{"formula": "monoclinic AlAu₂Pd₃", "sg": "C2/m, no. 12", "case": "neutral Al monovacancy, 36-atom cell, μ_i = μ_i(pure element)", "xc": "BLYP", "remark": "doubtful: it includes the strain energy of another functional's geometry", "energy of formation [eV]": 2.31}
{"formula": "rhombohedral GaRu₂Sc₄Sn", "sg": "R3̄m, no. 166", "case": "neutral Sn monovacancy, 32-atom cell, μ_i = μ_i(pure element)", "xc": "PET-OMAD-S (machine-learned potential)", "energy of formation [eV]": 1.55}
{"formula": "cubic GaOSr₃", "sg": "Pm3̄m, no. 221", "case": "neutral interstitial N atom, 40-atom cell, μ_i = μ_i(pure element)", "xc": "DFT-PBEsol", "remark": "doubtful", "energy of formation [eV]": -0.54}
{"formula": "Ga5Al3P5As3", "sg": "P1", "case": "neutral Al-on-Ga antisite (site 4 of 5), 32-atom cell, from the pure elements", "xc": "PBEsol+D3(BJ)", "remark": "doubtful: it includes the strain energy of another functional's geometry", "energy of formation [eV]": 0.02}
{"formula": "In3AsSb2", "sg": "P3m1", "case": "neutral Sb vacancy (site 4 of 4), 36-atom cell, from the pure elements", "xc": "hybrid DFT (HSE06)", "remark": "doubtful: it includes the strain energy of another functional's geometry", "energy of formation [eV]": 2.96}
{"formula": "InTe", "sg": "C2/m", "case": "neutral In vacancy (site 1 of 3), 36-atom cell, In-rich", "xc": "rVV10", "energy of formation [eV]": 2.17}
{"formula": "triclinic CGe₁₅", "sg": "P1, no. 1", "case": "neutral interstitial F atom, 32-atom host supercell, C-rich regime", "xc": "SG4", "remark": "doubtful: it includes the strain energy of another functional's geometry", "energy of formation [eV]": -1.66}
{"formula": "Zr2NbMoS8", "sg": "Imm2", "case": "neutral S vacancy (site 4 of 4), 24-atom cell, from the pure elements", "xc": "rVV10", "energy of formation [eV]": 2.91}
{"formula": "monoclinic Al₂As₃Ga₆Sb₅", "sg": "Pm, no. 6", "case": "neutral antisite Sb on the Al sublattice (next to 3 As and 1 Sb), 32-atom cell, μ_i = μ_i(pure element)", "xc": "hybrid DFT (HSE06)", "remark": "doubtful: it includes the strain energy of another functional's geometry", "energy of formation [eV]": 2.66}
{"formula": "monoclinic ordered GeS₀.₅Se₀.₅", "sg": "Cm, no. 8", "case": "neutral antisite S on the Se sublattice (site 2 of 4), 48-atom cell, μ_i = μ_i(pure element)", "xc": "DFT (r2SCAN)", "remark": "doubtful: it relaxed to a cell whose proportions differ from the given one's by over 8%", "energy of formation [eV]": -0.08}
{"formula": "trigonal Mg₂O₃Zn", "sg": "P3̄m1, no. 164", "case": "neutral O monovacancy (next to 6 Mg), 24-atom cell, μ_i = μ_i(pure element)", "xc": "DFT-PBEsol", "energy of formation [eV]": 6.82}
{"formula": "Mg6IrPd2", "sg": "P-3m1", "case": "neutral Pd vacancy, 36-atom cell, from the pure elements", "xc": "DFT-PBEsol", "energy of formation [eV]": 1.95}
{"formula": "hexagonal GeSi₅", "sg": "P6₃mc, no. 186", "case": "neutral antisite Si on the Ge sublattice, 48-atom host supercell, Ge-rich regime", "xc": "vdW-DF3-opt1", "remark": "doubtful: it includes the strain energy of another functional's geometry", "energy of formation [eV]": -0.08}
{"formula": "tetragonal Al₄CuRu", "sg": "I4/mmm, no. 139", "case": "neutral Al monovacancy, 24-atom cell, μ_i = μ_i(pure element)", "xc": "OFR2", "remark": "doubtful: it includes the strain energy of another functional's geometry", "energy of formation [eV]": 1.29}
{"formula": "monoclinic Ag₆SnZn₆", "sg": "C2/m, no. 12", "case": "neutral interstitial B atom, 26-atom cell, μ_i = μ_i(pure element)", "xc": "DFT (r2SCAN)", "energy of formation [eV]": 2.02}
{"formula": "monoclinic GeO₄Ti", "sg": "Cm, no. 8", "case": "neutral interstitial Ti, 36-atom cell, μ_i = μ_i(pure element)", "xc": "SevenNet-0 (machine-learned potential)", "energy of formation [eV]": -1.08}